Computed values

According to DFT-r2SCAN, SrCu6As4 in I4/mmm has an unscreened Drude ħω_p of 4.24 eV, a lowest of the three principal unscreened plasma energies of 3.85 eV, a lowest plasmon energy ħω_pl of 15.13 eV, a −ε_1/ε_2 at 633 nm of 0.04, a fraction of incident sunlight absorbed by an opaque specimen of 49 % and a visible light transmission (VLT) through a 10 nm film of 47 %.
According to r2SCAN+rVV10, rhombohedral La4P2Te in #166 has a DOS(E_F) (with SOC) of 0.47 per eV per atom.
At the r2SCAN+U+rVV10 level, Tl3AgMn2Cl8 in P-3m1 shows an electron effective mass for density of states calculations of 3.5 m_0, a CB effective density of states at room temperature of 1.6e+20 cm⁻³, an energy distance to the next-lowest conduction band with the same spin orientation of 0.03 eV, a hole effective mass of 3.0 m_0, a density of states effective mass of holes of 4.9 m_0 and a 300 K effective density of valence-band states N_V of 2.7e+20 cm⁻³.
At the DFT-r2SCAN level, Ag2Br2F in Pnma shows a real part of the dielectric function at 633 nm of -0.18 and an imaginary part of the dielectric function at 633 nm of 1.4.
According to DFT-r2SCAN, tetragonal Fe3Pd5 in #123 has a logarithmic volume derivative of the magnetic moment of 0.29 and a bulk modulus of 176 GPa.
According to DFT-r2SCAN, tetragonal Au2CaZn9 in #141 has a real part of the dielectric function at 633 nm of -15 and an imaginary part of the dielectric function at 633 nm of 26.
At the r2SCAN+rVV10 level, monoclinic ordered Sn0.75Ge0.25S in #6 shows an average QTAIM charge of Sn of 1.02 e, an average QTAIM charge of Ge of 0.83 e and an average QTAIM charge of S of -0.98 e.
According to DFT-r2SCAN, hexagonal RhZnZr in #189 has an E_f of -0.68 eV per atom.
According to DFT-r2SCAN, hexagonal Nb3NiSe6 in #182 has a Ni-3d N(E_F) per eV per Ni atom of 0.27, a Nb-4d N(E_F) per eV per Nb atom of 0.76 and a Se-4p N(E_F) per eV per Se atom of 0.11.
At the DFT-r2SCAN level, orthorhombic CuGaIn in #47 shows a modulus of the indium nuclear quadrupole coupling e²Qq/h of 59.7 MHz, a maximum indium nuclear quadrupole resonance (NQR) frequency of 9.80 MHz, a V_zz(Ga) of -6.73 ×10²¹ V/m², an EFG asymmetry parameter η at the Ga site of 0.40, a modulus of the gallium nuclear quadrupole coupling e²Qq/h of 27.8 MHz and a maximum gallium nuclear quadrupole resonance (NQR) frequency of 14.3 MHz.
At the DFT-r2SCAN level, Pt2ZrSi in Cmcm shows an ω_p of 3.53 eV, an rms Fermi velocity ⟨v_F²⟩^(1/2) of 4.51 ×10⁵ m/s, an interconnect figure of merit ρλ of 18.9 ×10⁻¹⁶ Ω m², a lowest free-carrier plasma energy of 2.43 eV, a largest principal plasma frequency of 4.31 eV and a ρλ along the most favorable axis of 12.4 ×10⁻¹⁶ Ω m².
According to DFT-r2SCAN, Sc3MoRu4 in P4/mmm has a reflectivity for light of wavelength 450 nm of 53 %, a reflectivity for light of wavelength 550 nm of 53 %, a reflectivity for light of wavelength 633 nm of 59 % and a reflectivity for light of wavelength 650 nm of 60 %.